Simulation summary

Formula & Functional & Remark & Migration energy of the Cu interstitial or interstitialcy along [310] [eV] & Migration energy of the Cu interstitial or interstitialcy along [1̄30] [eV] \\
\hline
Cu diffusion along the Σ5 twist grain boundary on the (001) plane of fcc Rh & r2SCAN meta-GGA & this method missed its lab check; may depend on the cell's width & 0.61 & 0.61 \\